Relaxed structures from a DFT study of CH3CHCH2 adsorbed on Ni-terminated δ-Ni2Si(100) (axes b < a < c) precovered with 13.4 Si per nm²

They can include metastable forms and reference structures, such as a clean host or a free molecule. Learned potentials proposed many of the starting structures, and made any amorphous part.

A slab (C3H6Ni48Si38), relaxed in rev-vdW-DF2 with the first 32 atoms held:
95
Lattice="10.2355 0 0 -0.551 10.2207 0 0 0 25" pbc="T T F"
Ni 0.311 1.679 6
Ni 7.85 4.234 6
Ni 5.154 6.789 6
Ni 2.457 9.344 6
Ni 4.737 0.949 6.646
Ni 2.041 3.504 6.646
Ni 9.58 6.059 6.646
Ni 6.883 8.614 6.646
Si 9.008 0.055 6.872
Si 6.311 2.61 6.872
Si 3.615 5.165 6.872
Si 0.918 7.72 6.872
Si 2.542 1.332 7.232
Si -0.155 3.887 7.232
Si 7.384 6.443 7.232
Si 4.687 8.998 7.232
Ni 8.507 2.226 7.459
Ni 5.81 4.782 7.459
Ni 3.114 7.337 7.459
Ni 0.417 9.892 7.459
Ni 6.777 0.401 8.104
Ni 4.081 2.956 8.104
Ni 1.384 5.511 8.104
Ni 8.923 8.067 8.104
Ni 0.762 2.154 8.508
Ni 8.3 4.709 8.508
Ni 5.604 7.264 8.508
Ni 2.907 9.819 8.508
Ni 9.268 0.329 9.154
Ni 6.571 2.884 9.154
Ni 3.874 5.439 9.154
Ni 1.178 7.994 9.154
Si 4.987 1.225 9.29
Si 9.844 6.325 9.276
Si 7.146 8.893 9.286
Si 2.302 3.777 9.382
Si 8.763 2.502 9.745
Si 6.07 5.072 9.665
Si 3.371 7.61 9.711
Si 0.69 10.171 9.696
Ni 7.648 6.722 9.896
Ni 4.936 9.26 9.902
Ni 2.797 1.609 9.966
Ni 0.108 4.156 9.951
Ni 7.216 0.857 10.566
Ni 4.572 3.476 10.63
Ni 1.866 6.013 10.636
Ni 9.42 8.584 10.645
Ni 0.309 1.614 11.052
Ni 7.722 4.237 11.063
Ni 5.107 6.694 11.124
Ni 2.366 9.257 11.144
Ni 4.692 0.894 11.548
Ni 9.552 6.047 11.527
Ni 6.894 8.565 11.537
Ni 1.97 3.472 11.722
Si 3.599 5.102 11.911
Si 8.968 0.009 11.98
Si 6.229 2.539 11.95
Si 0.851 7.679 11.993
Si 7.323 6.352 12.12
Si 4.683 8.939 12.143
Si 2.463 1.283 12.224
Si 10.01 3.864 12.222
Ni 8.451 2.211 12.312
Ni 3.138 7.329 12.667
Ni 0.336 9.923 12.715
Ni 5.863 4.707 12.851
Ni 6.753 0.306 13.016
Ni 4.086 2.802 13.102
Ni 1.269 5.568 13.1
Ni 8.766 7.883 13.139
Si 5.126 6.709 13.724
Si 2.367 9.269 13.711
Si 7.832 3.86 13.851
Si 4.63 0.776 14.027
Si 9.336 5.763 13.958
Si 2.296 3.74 14.095
Si 6.758 8.492 14.091
Si 8.135 1.561 14.581
Si 2.926 6.063 14.688
Si 0.069 8.652 14.726
Si 0.121 0.67 14.763
Si 4.73 4.247 14.921
Si 6.473 0.12 15.462
Si 0.746 6.517 15.526
C 1.389 3.123 15.655
H 0.374 3.564 15.656
H 2.311 1.167 15.768
C 1.312 1.621 15.92
H 1.926 3.609 16.493
C 0.867 1.348 17.368
H 0.859 0.273 17.599
H 10.091 1.745 17.556
H 1.554 1.847 18.072

A slab (C3H6Ni48Si38), relaxed in rev-vdW-DF2 with the first 32 atoms held:
95
Lattice="10.2355 0 0 -0.551 10.2207 0 0 0 25" pbc="T T F"
Ni 0.311 1.679 6
Ni 7.85 4.234 6
Ni 5.154 6.789 6
Ni 2.457 9.344 6
Ni 4.737 0.949 6.646
Ni 2.041 3.504 6.646
Ni 9.58 6.059 6.646
Ni 6.883 8.614 6.646
Si 9.008 0.055 6.872
Si 6.311 2.61 6.872
Si 3.615 5.165 6.872
Si 0.918 7.72 6.872
Si 2.542 1.332 7.232
Si -0.155 3.887 7.232
Si 7.384 6.443 7.232
Si 4.687 8.998 7.232
Ni 8.507 2.226 7.459
Ni 5.81 4.782 7.459
Ni 3.114 7.337 7.459
Ni 0.417 9.892 7.459
Ni 6.777 0.401 8.104
Ni 4.081 2.956 8.104
Ni 1.384 5.511 8.104
Ni 8.923 8.067 8.104
Ni 0.762 2.154 8.508
Ni 8.3 4.709 8.508
Ni 5.604 7.264 8.508
Ni 2.907 9.819 8.508
Ni 9.268 0.329 9.154
Ni 6.571 2.884 9.154
Ni 3.874 5.439 9.154
Ni 1.178 7.994 9.154
Si 5.005 1.227 9.297
Si 2.304 3.788 9.309
Si 9.843 6.337 9.312
Si 7.145 8.889 9.331
Si 8.75 2.503 9.744
Si 6.067 5.071 9.687
Si 3.377 7.606 9.704
Si 0.702 10.148 9.702
Ni 2.819 1.621 9.888
Ni 0.109 4.166 9.908
Ni 7.639 6.714 9.933
Ni 4.933 9.254 9.932
Ni 7.182 0.87 10.564
Ni 9.437 8.529 10.633
Ni 4.603 3.507 10.708
Ni 1.856 6.053 10.659
Ni 0.339 1.618 10.981
Ni 7.712 4.188 11.102
Ni 2.38 9.213 11.15
Ni 5.024 6.648 11.203
Ni 4.688 0.987 11.556
Ni 2.006 3.451 11.564
Ni 9.545 6.004 11.581
Ni 6.822 8.503 11.612
Si 8.364 10.149 11.857
Si 3.513 5.091 12.025
Si 2.471 1.241 12.101
Si 6.28 2.581 12.104
Si 9.999 3.814 12.15
Si 0.827 7.653 12.118
Si 7.344 6.308 12.168
Si 4.601 9.001 12.173
Ni 8.548 2.097 12.302
Ni 0.302 9.942 12.581
Ni 3.065 7.379 12.828
Ni 5.828 4.731 12.936
Ni 6.684 0.377 13.009
Ni 1.288 5.389 13.065
Ni 3.855 2.801 13.205
Ni 8.854 7.921 13.213
Si 5.167 6.837 13.686
Si 2.225 9.276 13.862
Si -0.025 1.466 13.958
Si 4.557 0.766 14.06
Si 1.7 3.257 14.066
Si 9.364 5.813 14.063
Si 6.816 8.589 14.097
Si 7.905 1.942 14.54
Si 7.479 4.326 14.572
Si 2.86 6.089 14.7
Si 4.449 4.337 14.765
Si -0.115 9.243 14.79
Si 6.511 0.22 15.442
Si 0.921 5.092 15.527
C 6.762 4.792 16.306
H 6.605 5.889 16.285
C 5.389 4.099 16.402
H 5.522 3.013 16.559
H 4.792 4.481 17.25
H 8.639 4.973 17.422
H 7.901 3.354 17.491
C 7.681 4.435 17.477
H 7.205 4.688 18.439

A slab (C3H6Ni48Si38), relaxed in rev-vdW-DF2 with the first 32 atoms held:
95
Lattice="10.2355 0 0 -0.551 10.2207 0 0 0 25" pbc="T T F"
Ni 0.311 1.679 6
Ni 7.85 4.234 6
Ni 5.154 6.789 6
Ni 2.457 9.344 6
Ni 4.737 0.949 6.646
Ni 2.041 3.504 6.646
Ni 9.58 6.059 6.646
Ni 6.883 8.614 6.646
Si 9.008 0.055 6.872
Si 6.311 2.61 6.872
Si 3.615 5.165 6.872
Si 0.918 7.72 6.872
Si 2.542 1.332 7.232
Si -0.155 3.887 7.232
Si 7.384 6.443 7.232
Si 4.687 8.998 7.232
Ni 8.507 2.226 7.459
Ni 5.81 4.782 7.459
Ni 3.114 7.337 7.459
Ni 0.417 9.892 7.459
Ni 6.777 0.401 8.104
Ni 4.081 2.956 8.104
Ni 1.384 5.511 8.104
Ni 8.923 8.067 8.104
Ni 0.762 2.154 8.508
Ni 8.3 4.709 8.508
Ni 5.604 7.264 8.508
Ni 2.907 9.819 8.508
Ni 9.268 0.329 9.154
Ni 6.571 2.884 9.154
Ni 3.874 5.439 9.154
Ni 1.178 7.994 9.154
Si 5.005 1.227 9.297
Si 2.305 3.788 9.31
Si 9.843 6.337 9.312
Si 7.145 8.89 9.333
Si 8.751 2.503 9.743
Si 6.067 5.072 9.687
Si 3.376 7.606 9.703
Si 0.703 10.148 9.702
Ni 2.819 1.621 9.889
Ni 0.11 4.167 9.906
Ni 7.639 6.715 9.932
Ni 4.931 9.254 9.932
Ni 7.181 0.868 10.563
Ni 9.437 8.529 10.632
Ni 4.601 3.51 10.709
Ni 1.859 6.052 10.662
Ni 0.34 1.619 10.98
Ni 7.712 4.189 11.1
Ni 5.019 6.647 11.203
Ni 2.381 9.213 11.151
Ni 4.687 0.989 11.558
Ni 2.006 3.453 11.565
Ni 9.544 6.005 11.579
Ni 6.818 8.501 11.613
Si 8.362 10.147 11.857
Si 3.512 5.089 12.037
Si 2.471 1.243 12.102
Si 6.281 2.581 12.098
Si 9.998 3.815 12.147
Si 0.828 7.653 12.117
Si 7.343 6.307 12.167
Si 4.598 9.001 12.174
Ni 8.549 2.096 12.297
Ni 0.303 9.941 12.578
Ni 3.063 7.379 12.837
Ni 5.828 4.73 12.934
Ni 6.683 0.379 13.009
Ni 1.283 5.388 13.067
Ni 3.853 2.804 13.21
Ni 8.853 7.925 13.21
Si 5.168 6.839 13.684
Si 2.222 9.276 13.867
Si -0.026 1.468 13.953
Si 4.554 0.766 14.061
Si 1.698 3.26 14.068
Si 9.363 5.818 14.06
Si 6.817 8.592 14.098
Si 7.902 1.946 14.533
Si 7.487 4.329 14.566
Si 2.85 6.08 14.704
Si 4.461 4.343 14.769
Si -0.121 9.248 14.788
Si 6.509 0.224 15.441
Si 0.906 5.09 15.534
C 6.758 4.801 16.276
H 6.637 5.9 16.325
C 5.393 4.108 16.431
H 5.561 3.015 16.504
H 7.452 4.514 17.088
H 4.385 5.656 17.596
H 3.633 4.05 17.739
C 4.596 4.576 17.651
H 5.167 4.396 18.577

A slab (C3H6Ni48Si38), relaxed in rev-vdW-DF2 with the first 32 atoms held:
95
Lattice="10.2355 0 0 -0.551 10.2207 0 0 0 25" pbc="T T F"
Ni 0.311 1.679 6
Ni 7.85 4.234 6
Ni 5.154 6.789 6
Ni 2.457 9.344 6
Ni 4.737 0.949 6.646
Ni 2.041 3.504 6.646
Ni 9.58 6.059 6.646
Ni 6.883 8.614 6.646
Si 9.008 0.055 6.872
Si 6.311 2.61 6.872
Si 3.615 5.165 6.872
Si 0.918 7.72 6.872
Si 2.542 1.332 7.232
Si -0.155 3.887 7.232
Si 7.384 6.443 7.232
Si 4.687 8.998 7.232
Ni 8.507 2.226 7.459
Ni 5.81 4.782 7.459
Ni 3.114 7.337 7.459
Ni 0.417 9.892 7.459
Ni 6.777 0.401 8.104
Ni 4.081 2.956 8.104
Ni 1.384 5.511 8.104
Ni 8.923 8.067 8.104
Ni 0.762 2.154 8.508
Ni 8.3 4.709 8.508
Ni 5.604 7.264 8.508
Ni 2.907 9.819 8.508
Ni 9.268 0.329 9.154
Ni 6.571 2.884 9.154
Ni 3.874 5.439 9.154
Ni 1.178 7.994 9.154
Si 5.002 1.227 9.317
Si 2.302 3.778 9.326
Si 9.846 6.338 9.295
Si 7.146 8.899 9.311
Si 8.77 2.494 9.704
Si 6.096 5.036 9.703
Si 3.357 7.615 9.744
Si 0.673 10.181 9.686
Ni 2.797 1.602 9.933
Ni 0.088 4.144 9.929
Ni 7.66 6.732 9.888
Ni 4.952 9.277 9.91
Ni 4.596 3.414 10.632
Ni 1.786 5.979 10.558
Ni 7.254 0.943 10.667
Ni 9.443 8.621 10.71
Ni 5.185 6.73 10.979
Ni 2.313 9.3 11.106
Ni 0.178 1.53 11.209
Ni 7.772 4.098 11.153
Ni 4.7 0.89 11.586
Ni 1.976 3.392 11.603
Ni 9.526 6.098 11.553
Ni 6.848 8.563 11.566
Si 3.521 5.036 11.85
Si 8.355 10.197 12.043
Si 6.22 2.538 12.123
Si 7.314 6.353 12.102
Si 0.883 7.694 12.102
Si 2.497 1.197 12.167
Si 9.989 3.887 12.17
Si 4.606 8.924 12.152
Ni 3.155 7.205 12.287
Ni 5.695 4.83 12.577
Ni 8.456 2.261 12.844
Ni 1.287 5.491 12.997
Ni 0.439 9.841 12.963
Ni 6.677 0.276 13.076
Ni 4.012 2.809 13.208
Ni 8.696 7.917 13.21
Si 0.329 1.735 13.681
Si 7.616 4.164 13.863
Si 4.818 6.576 13.944
Si 4.514 0.702 14.072
Si 1.975 3.489 14.077
Si 9.397 5.874 14.055
Si 6.539 8.366 14.072
Si 2.509 7.043 14.518
Si 2.088 9.422 14.601
Si 8.252 0.96 14.715
Si 5.271 4.132 14.785
Si 9.304 9.443 14.789
Si 1.118 5.326 15.432
Si 5.751 10.197 15.54
H 1.247 1.587 16.294
C 0.001 9.106 16.425
C 1.41 9.738 16.39
H 0.064 8.008 16.517
H 2.948 1.438 16.788
C 1.955 0.968 16.87
H 2.084 9.155 17.048
H 9.648 9.473 17.285
H 1.641 1.023 17.927

A slab (Ni48Si38), relaxed in rev-vdW-DF2 with the first 32 atoms held:
86
Lattice="10.2355 0 0 -0.551 10.2207 0 0 0 25" pbc="T T F"
Ni 0.311 1.679 6
Ni 7.85 4.234 6
Ni 5.154 6.789 6
Ni 2.457 9.344 6
Ni 4.737 0.949 6.646
Ni 2.041 3.504 6.646
Ni 9.58 6.059 6.646
Ni 6.883 8.614 6.646
Si 9.008 0.055 6.872
Si 6.311 2.61 6.872
Si 3.615 5.165 6.872
Si 0.918 7.72 6.872
Si 2.542 1.332 7.232
Si -0.155 3.887 7.232
Si 7.384 6.443 7.232
Si 4.687 8.998 7.232
Ni 8.507 2.226 7.459
Ni 5.81 4.782 7.459
Ni 3.114 7.337 7.459
Ni 0.417 9.892 7.459
Ni 6.777 0.401 8.104
Ni 4.081 2.956 8.104
Ni 1.384 5.511 8.104
Ni 8.923 8.067 8.104
Ni 0.762 2.154 8.508
Ni 8.3 4.709 8.508
Ni 5.604 7.264 8.508
Ni 2.907 9.819 8.508
Ni 9.268 0.329 9.154
Ni 6.571 2.884 9.154
Ni 3.874 5.439 9.154
Ni 1.178 7.994 9.154
Si 5.003 1.222 9.292
Si 2.305 3.789 9.312
Si 9.848 6.336 9.296
Si 7.144 8.893 9.316
Si 8.753 2.511 9.73
Si 6.064 5.072 9.696
Si 3.379 7.607 9.699
Si 0.691 10.149 9.714
Ni 2.812 1.613 9.886
Ni 0.108 4.168 9.913
Ni 7.644 6.718 9.912
Ni 4.939 9.256 9.931
Ni 7.21 0.892 10.591
Ni 9.421 8.539 10.638
Ni 4.573 3.495 10.673
Ni 1.892 6.038 10.67
Ni 0.286 1.62 11.003
Ni 7.718 4.184 11.114
Ni 2.381 9.208 11.134
Ni 5.017 6.664 11.191
Ni 4.67 0.93 11.548
Ni 2 3.432 11.561
Ni 9.559 6.027 11.552
Ni 6.85 8.534 11.592
Si 8.371 10.191 11.907
Si 6.222 2.531 12.036
Si 2.464 1.234 12.098
Si 3.538 5.057 12.087
Si 7.344 6.353 12.135
Si 0.842 7.647 12.107
Si 10.019 3.825 12.152
Si 4.617 8.956 12.177
Ni 8.52 2.163 12.426
Ni 0.312 9.919 12.564
Ni 5.835 4.718 12.81
Ni 3.066 7.362 12.825
Ni 6.678 0.349 13.033
Ni 1.303 5.383 13.05
Ni 3.873 2.811 13.189
Ni 8.853 7.897 13.232
Si 5.155 6.759 13.708
Si 7.768 3.996 13.854
Si 2.237 9.247 13.859
Si 0.018 1.374 14.036
Si 4.535 0.769 14.05
Si 1.709 3.211 14.066
Si 9.433 5.812 14.054
Si 6.793 8.534 14.092
Si 7.961 1.76 14.695
Si 2.969 5.931 14.655
Si -0.069 9.2 14.785
Si 4.754 4.221 14.88
Si 6.423 0.117 15.463
Si 0.982 5.046 15.53
